DFT results

compound & symmetry & theory & result \\
\hline
Mg3Pd2In & P4/mmm & PBEsol & C33 65.90 GPa; C44 38.41 GPa; free-carrier plasma energy averaged over all directions 6.926 eV; bare in-plane plasma frequency ω_p,ab 6.855 eV; c-axis unscreened plasma energy 7.067 eV; product of resistivity and electron mean free path, averaged over directions 10.79 10⁻¹⁶ Ω m² \\
rhombohedral Li2RbSbBr6 & R-3, #148 & vdW-DF-cx & C33 22.17 GPa; C44 6.10 GPa; ν_H 0.290; longitudinal wave speed c_L in a polycrystal 2.745 km/s; transverse sound velocity v_t of the polycrystalline aggregate 1.493 km/s; Debye temperature from elastic constants 155.7 K \\
tetragonal NiHfSi2 & P4/nmm, #129 & PBEsol & C33 209.4 GPa; C44 125.8 GPa; ν_H 0.240; longitudinal wave speed c_L in a polycrystal 5.733 km/s; transverse sound velocity v_t of the polycrystalline aggregate 3.355 km/s; Debye temperature from elastic constants 454.2 K \\
trigonal Al2W3Ti3C4 & P-3m1, #164 & PBEsol & C33 352.9 GPa; C44 149.6 GPa; ν_H 0.234; longitudinal wave speed c_L in a polycrystal 6.563 km/s; transverse sound velocity v_t of the polycrystalline aggregate 3.868 km/s; Debye temperature from elastic constants 552.8 K \\
rhombohedral Ca2SrTeO6 & R-3, #148 & HSE06 & C33 180.8 GPa; C44 54.89 GPa; ν_H 0.269; longitudinal wave speed c_L in a polycrystal 6.363 km/s; transverse sound velocity v_t of the polycrystalline aggregate 3.576 km/s; Debye temperature from elastic constants 488.4 K \\
tetragonal Zr2Sc & I4/mmm, #139 & PBEsol & C33 102.0 GPa; C44 39.53 GPa; free-carrier plasma energy averaged over all directions 4.077 eV; bare in-plane plasma frequency ω_p,ab 4.326 eV; c-axis unscreened plasma energy 3.526 eV; product of resistivity and electron mean free path, averaged over directions 9.584 10⁻¹⁶ Ω m² \\
tetragonal K2Cs2OIBr & I4mm, #107 & PBEsol & C33 18.39 GPa; C44 1.82 GPa \\
tetragonal Zn3AuSc4 & P4/mmm, #123 & PBEsol & C33 128.6 GPa; C44 69.94 GPa; ν_H 0.271; longitudinal wave speed c_L in a polycrystal 4.912 km/s; transverse sound velocity v_t of the polycrystalline aggregate 2.754 km/s; Debye temperature from elastic constants 347.1 K \\
tetragonal CuRb2KO2 & I4/mmm, #139 & PBEsol & C33 98.88 GPa; C44 4.94 GPa; ν_H 0.336; longitudinal wave speed c_L in a polycrystal 3.587 km/s; transverse sound velocity v_t of the polycrystalline aggregate 1.783 km/s; Debye temperature from elastic constants 208.7 K \\
tetragonal GaInCa2N2 & P4mm, #99 & PBEsol & C33 194.3 GPa; C44 57.81 GPa; ν_H 0.238; longitudinal wave speed c_L in a polycrystal 5.527 km/s; transverse sound velocity v_t of the polycrystalline aggregate 3.239 km/s; Debye temperature from elastic constants 418.6 K \\
trigonal Ni2ZrLaGe2 & P-3m1, #164 & PBEsol & C33 159.5 GPa; C44 58.83 GPa; free-carrier plasma energy averaged over all directions 3.318 eV; bare in-plane plasma frequency ω_p,ab 3.181 eV; c-axis unscreened plasma energy 3.575 eV; product of resistivity and electron mean free path, averaged over directions 17.17 10⁻¹⁶ Ω m² \\
Cd3MgS3Te & R3m & LC-ωPBE & C33 97.86 GPa; C44 16.53 GPa; ν_H 0.360; longitudinal wave speed c_L in a polycrystal 4.310 km/s; transverse sound velocity v_t of the polycrystalline aggregate 2.014 km/s; Debye temperature from elastic constants 227.7 K \\
hexagonal Sr3Si5 & P-62m, #189 & HSE06 & C33 86.60 GPa; C44 34.09 GPa; ν_H 0.196; longitudinal wave speed c_L in a polycrystal 5.427 km/s; transverse sound velocity v_t of the polycrystalline aggregate 3.338 km/s; Debye temperature from elastic constants 373.4 K \\
trigonal CaAs2O6 & P-31m, #162 & r²SCAN & C33 161.3 GPa; C44 54.95 GPa; ν_H 0.270; longitudinal wave speed c_L in a polycrystal 7.152 km/s; transverse sound velocity v_t of the polycrystalline aggregate 4.014 km/s; Debye temperature from elastic constants 588.4 K \\
trigonal MoReS3Te & P3m1, #156 & rVV10 & C33 57.93 GPa; C44 11.90 GPa; ν_H 0.262 \\
rhombohedral CuCa2O2Br & R-3m, #166 & PBEsol & C33 111.4 GPa; C44 19.98 GPa; ν_H 0.326; longitudinal wave speed c_L in a polycrystal 5.040 km/s; transverse sound velocity v_t of the polycrystalline aggregate 2.563 km/s; Debye temperature from elastic constants 322.4 K \\
tetragonal In5CuY & P4/mmm, #123 & HSE06 & C33 84.09 GPa; C44 17.14 GPa; ν_H 0.338; longitudinal wave speed c_L in a polycrystal 3.477 km/s; transverse sound velocity v_t of the polycrystalline aggregate 1.721 km/s; Debye temperature from elastic constants 201.2 K \\
tetragonal In2CdSr3 & P4/mmm, #123 & PBEsol & C33 43.52 GPa; C44 29.42 GPa; free-carrier plasma energy averaged over all directions 4.676 eV; bare in-plane plasma frequency ω_p,ab 4.777 eV; c-axis unscreened plasma energy 4.467 eV; product of resistivity and electron mean free path, averaged over directions 15.60 10⁻¹⁶ Ω m² \\
Ta4SiC2Sb & P-6m2 & PBEsol & C33 316.3 GPa; C44 147.3 GPa; ν_H 0.315; longitudinal wave speed c_L in a polycrystal 5.134 km/s; transverse sound velocity v_t of the polycrystalline aggregate 2.668 km/s; Debye temperature from elastic constants 364.8 K \\
hexagonal ScHf2N & P63/mmc, #194 & PBEsol & C33 240.2 GPa; C44 57.36 GPa; ν_H 0.248; longitudinal wave speed c_L in a polycrystal 4.771 km/s; transverse sound velocity v_t of the polycrystalline aggregate 2.761 km/s; Debye temperature from elastic constants 353.3 K \\
hexagonal Nb3Ti2CN4 & P-6m2, #187 & r²SCAN & C33 770.9 GPa; C44 42.60 GPa; ν_H 0.323 \\
hexagonal Al3Pt2Sc & P6/mmm, #191 & PBEsol & C33 339.8 GPa; C44 76.22 GPa; free-carrier plasma energy averaged over all directions 4.838 eV; bare in-plane plasma frequency ω_p,ab 4.281 eV; c-axis unscreened plasma energy 5.794 eV; product of resistivity and electron mean free path, averaged over directions 13.96 10⁻¹⁶ Ω m² \\
hexagonal CuKTe & P63/mmc, #194 & PBEsol & C33 36.49 GPa; C44 13.80 GPa; ν_H 0.243; longitudinal wave speed c_L in a polycrystal 3.648 km/s; transverse sound velocity v_t of the polycrystalline aggregate 2.124 km/s; Debye temperature from elastic constants 231.1 K \\
tetragonal Zn4SSe2Te & I-42m, #121 & AM05+U & C33 85.87 GPa; C44 41.21 GPa; ν_H 0.287; longitudinal wave speed c_L in a polycrystal 4.322 km/s; transverse sound velocity v_t of the polycrystalline aggregate 2.361 km/s; Debye temperature from elastic constants 278.8 K \\